Computed values

CdSnSSe, two-dimensional crystal, on the lattice of SnGeSSe by HSEsol → work function φ 3.87 eV